DFT results

Crystal, Symmetry, Functional, Remark, Result, lab value
Mo3V4Nb, "Pmmm, No. 47", r2SCAN, -, lightness (L*) 82; redness (a*) -2; CIELAB b* 3; CIELAB chroma C* 4, -
Mn3Ta2Ti, "P4/mmm, No. 123", r2SCAN, -, "optical dielectric constant (real part, 633 nm) 19; ε″(633 nm) 29", -
In2Pd4Ba3, "C2/m, No. 12", r2SCAN, -, small-sphere absorption in water over the 400–700 nm range 22 μm²/μm³; small-sphere absorption in water over the 700–1350 nm range 7.3 μm²/μm³, -
Pd2NiSe6, "C2/m, No. 12", r2SCAN+rVV10, -, average Bader volume of Ni 10.4 Å^3; average Bader volume of Pd 15.2 Å^3; average Bader volume of Se 24.6 Å^3, -
HfPd2Al5, I4/mmm, r2SCAN, -, unscreened free-carrier plasma energy ħω_p 3.98 eV; lowest bare plasma energy over all polarisations 2.86 eV; lowest bulk plasmon energy 17.11 eV; absorptance averaged over the solar spectrum in the opaque limit 43 %; luminous transmittance T_lum for a 10 nm thin film 17 %; spectral extent of optical hyperbolicity 0.00 eV, -
In2PtNi2Sc5, "P4/mbm, No. 127", r2SCAN, -, Drude plasma frequency 2.90 eV; root mean square (RMS) electron velocity on the Fermi surface 3.09 ×10⁵ m/s; ρ_0λ product 20.1 ×10⁻¹⁶ Ω m²; minimum unscreened plasma frequency 2.64 eV; maximum Drude plasma frequency 3.36 eV; resistivity–mean free path product along the best axis 17.4 ×10⁻¹⁶ Ω m², -
C4H12N2O6V2, "P2_1/c, No. 14", r2SCAN+U+rVV10 shifted to the HSE06 gap, -, "direct absorption onset at α = 1 μm⁻¹ 4.98 eV; computed absorption onset relative to the band gap 0.06 eV; direct absorption onset at α = 10 μm⁻¹ 5.08 eV; linear absorption coefficient (direct transitions, 589 nm) 0.00 per μm; ideal solar cell efficiency for a 0.5 μm thick absorber with direct absorption only 0.0 %", -
SrDy2S4, Pnma, r2SCAN, -, splitting of the top two valence bands 0.03 eV, -
YSc2RhGa3Ge2, Amm2, r2SCAN, -, shortest Rh–Ga bond length 2.55 Å; shortest Ga–Ge bond length 2.58 Å; shortest Sc–Rh bond length 2.74 Å; shortest Y–Rh bond length 2.87 Å, -
TlIn2UTe4, P2/m, r2SCAN+rVV10, -, magnitude of the U spin magnetic moment with spin-orbit coupling 2.36 Bohr magnetons, -
BaMg11, I41/amd, r2SCAN, -, computed band-gap energy 0.00 eV, -
ZrNb5Mo6, Immm, r2SCAN, -, ρλ figure of merit along the worst transport axis 8.20 ×10⁻¹⁶ Ω m², -
Bi3Co3Nb2Mg, "Cc, No. 9", r2SCAN, -, elastic stiffness constant C11 215 GPa; elastic stiffness constant C12 80.5 GPa; elastic stiffness constant C13 89.1 GPa; elastic stiffness constant C22 212 GPa; elastic stiffness constant C23 92.5 GPa; elastic stiffness constant C33 204 GPa, -
N2H8MgF4, "P2_1/c, No. 14", r2SCAN+rVV10, -, G 23.6 GPa; Young's modulus 61.6 GPa; ν 0.30; ρ 2.06 g/cm^3; modulus of hydrostatic compression 50.6 GPa; universal anisotropic index 0.98, -
GaMnFe2, "I4/mmm, No. 139", r2SCAN, -, electric field gradient V_zz at Ga 0.42 ×10²¹ V/m²; quadrupole asymmetry parameter for gallium 0.00; absolute value of the nuclear quadrupole coupling constant of gallium 1.74 MHz; frequency of the uppermost Ga NQR line 0.870 MHz, -
CaSeO3, P21, r2SCAN, -, bulk modulus B_0 23 GPa, -
C13H12F3N5, "P-1, No. 2", r2SCAN+rVV10, -, average Bader volume of C 8.7 Å^3; average Bader volume of H 6.5 Å^3; average Bader volume of N 13.2 Å^3; average Bader volume of F 15.2 Å^3, -
RuCrV, "P3m1, No. 156", r2SCAN, -, net magnetic moment μ 0.33 μB per atom, -
Sn2PdMgSr, "P4/nmm, No. 129", r2SCAN, -, unscreened free-carrier plasma energy ħω_p 4.34 eV; lowest bare plasma energy over all polarisations 3.42 eV; lowest bulk plasmon energy 11.76 eV; absorptance averaged over the solar spectrum in the opaque limit 42 %; luminous transmittance T_lum for a 10 nm thin film 35 %; spectral extent of optical hyperbolicity 0.00 eV, -
Zn2Mg5Sr, "Immm, No. 71", r2SCAN, -, electric field gradient V_zz at Sr 4.08 ×10²¹ V/m²; quadrupole asymmetry parameter for strontium 0.13; absolute value of the nuclear quadrupole coupling constant of strontium 30.1 MHz; frequency of the uppermost Sr NQR line 5.01 MHz; electric field gradient V_zz at Zn 1.46 ×10²¹ V/m²; quadrupole asymmetry parameter for zinc 0.34, -
HfPbTl2Cl8, "P2/m, No. 10", r2SCAN+rVV10, -, E_above_hull 108 meV atom⁻¹; cohesive energy 3.72 eV per atom; ρ 4.76 g/cm^3; formation enthalpy with spin-orbit coupling -1.579 eV per atom, -
Pt2Ba6S, "R-3, No. 148", r2SCAN, -, interband contribution to ε_2 at 3 eV 4.2; interband contribution to ε_2 at 5 eV 3.6, -
BiTlCs2Br6, "P2_1/c, No. 14", r2SCAN+rVV10, -, barycentre of the filled part of the Bi 6s band referenced to the valence band edge E_v -10.16 eV; Bi 6p orbital occupancy per atom 2.0; Br 4p orbital occupancy per atom 5.5; barycentre of the filled part of the Br 4p band referenced to the valence band edge E_v -2.18 eV, -
CaCrP2O8, "P-3, No. 147", r2SCAN+U, -, mean Bader effective charge Q_B of Ca 1.71 e; mean Bader effective charge Q_B of Cr 2.20 e; mean Bader effective charge Q_B of P 3.88 e; mean Bader effective charge Q_B of O -1.46 e, -
Ru3Zr7, "P6_3mc, No. 186", r2SCAN, -, unscreened free-carrier plasma energy ħω_p 1.97 eV; lowest bulk plasmon energy 16.75 eV; absorptance averaged over the solar spectrum in the opaque limit 37 %; luminous transmittance T_lum for a 10 nm thin film 15 %; spectral extent of optical hyperbolicity 0.00 eV; ⟨ε_2^inter⟩ (800–2500 nm) 57, -
Ti2ZrGe, "Cmcm, No. 63", r2SCAN, -, Zr 4d contribution to N(E_F) in states per eV per Zr atom 0.72; Ti 3d contribution to N(E_F) in states per eV per Ti atom 0.84; Ge 4s contribution to N(E_F) in states per eV per Ge atom 0.007; Ge 4p contribution to N(E_F) in states per eV per Ge atom 0.11, -
SrPdVO5, P-1, r2SCAN, -, formation enthalpy -2.17 eV per atom, -
CdCu2GeSe4, "Pmn2_1, No. 31", HSE06, -, computed band-gap energy 0.94 eV, band gap 1.2 eV (orthorhombic)
ScY3Te4, "Cmmm, No. 65", r2SCAN+rVV10, -, "optical dielectric constant (real part, 633 nm) -2.0; ε″(633 nm) 2.9", -
TbRhGe2, Immm, r2SCAN, "metallic, and in good metals electrons carry most of the heat", Pugh's ratio B/G 2.23; speed of longitudinal sound waves 4.68 km/s; v_t 2.48 km/s; Debye-averaged speed of sound 2.77 km/s; θ_Debye 310 K; minimal lattice thermal conductivity (k_min) 0.76 W/(m·K), -
Ga4Pt2Ba, "Immm, No. 71", r2SCAN, -, volume 19.2 Å³ per atom, -
Zn3NiHf2, "Pmm2, No. 25", r2SCAN, -, DOS(E_F) 0.73 per eV per atom, -